| compound | space group | case | functional | remark | result |
|---|---|---|---|---|---|
| w-GaN:Sc with Sc at 20.8% of cation sites | - | σ = 0, single SQS configuration, Ga38Sc10N48 | r2SCAN+rVV10 | not checked against measurements | ε11^S (static, ⊥ c) 10.26; εzz (static, z ∥ c) at constant strain 12.03 |
| amorphous mixed oxide of indium, gallium and zinc in the atomic proportions 3:2:1 | - | In atom (with a share of the trapped electrons; neighbours O at 2.16, 2.18, 2.21 and 2.37 Å; nearest metal In at 2.92 Å; 2.87 Å from the defect) at interstitial H (charge -1; as a hydroxyl; nearest metals Ga at 2.4 Å, In at 2.8 Å, In at 2.9 Å, In at 3.1 Å and Ga at 3.1 Å) | HSE06 on r2SCAN geometries | such values missed their lab check, which had only other elements; a learned potential made the glass; metals trap two of the electrons, and in HSE06 such forms are almost never as stable as charge +1; includes a lasting rearrangement of the glass | ¹¹⁵In quadrupole coupling C_Q (eQV_zz/h) 200 MHz; asymmetry parameter η of the electric field gradient tensor 0.80 |
| beta-trisilicon tetranitride | P63/m | Si_i, charge -3, C3h symmetry, atom: the defect's Si, with 3 Si and 3 N as neighbours | r2SCAN | - | single-atom spring constant k_max along the stiffest direction with all other atoms clamped 21.3 eV/Å²; middle eigenvalue of the on-site force-constant matrix with all other atoms held fixed 21.2 eV/Å²; lowest eigenvalue of the single-atom Hessian (all other atoms frozen) 5.37 eV/Å² |
| isolated neutral As–Te atom pair | - | lowest-energy state found, with respect to the isolated atoms | scalar-relativistic LDA | not checked against measurements | E_int at R = 1.4 Å 33.53 eV; E_int at R = 1.5 Å 20.73 eV; E_int at R = 1.6 Å 11.92 eV; E_int at R = 1.8 Å 1.859 eV; E_int at R = 2 Å -2.482 eV; E_int at R = 2.2 Å -4.003 eV |
| substitutional F at the Ti site 0.2 Å below the Si/Ti-terminated Ti5Si3(0001) surface | - | relaxed F position: off-site | BEEF-vdW on rescaled rev-vdW-DF2 geometries | the same calculation in rev-vdW-DF2 missed its lab check on pure metals | incorporation energy of F in place of Ti (F supplied by gaseous HF minus ½ H2, displaced atom going to crystalline Ti) -0.52 eV; impurity segregation energy, E(this site) − E(same site type 5.1 Å deep) -2.22 eV |
| Si at the Σ3 (110) twist grain boundary in bcc Mo | - | substituting for Mo, 2.37 solute atoms per nm² | r2SCAN + Landauer transport | this method missed its lab check on pure metals' clean boundaries; may not be converged | increase in resistance-area product over the clean boundary 0.19 fΩ m²; resistance–area product (RA) 0.950 fΩ m²; mean electron reflectivity 52.4 %; G/A (Landauer) 0.5510 ×10¹⁵ S/m² |
| polar orthorhombic (Pca21) HfO2 with Y on 12.5% of the cation sites and compensating vacancies on 3.12% of the O sites | - | (111) film, +2% biaxial strain, Hf28Y4O62 SQS cell, single domain, axis 1 = long axis, axis 3 ∥ P (fluorite reference) | PBEsol | not checked against measurements; functionals disagree widely | piezoelectric tensor element e33 -0.63 C/m² |
| BaCd | Pm-3m | r2SCAN lattice parameters and atomic positions | PBEsol + Boltzmann transport with a constant relaxation time | the same calculation in r2SCAN missed its lab check on Hall coefficients for a constant mean free path | initial slope dρ_H/dB of the ordinary Hall resistivity at 295 K (negative if electron-like) 0.635 ×10⁻¹⁰ m³/C |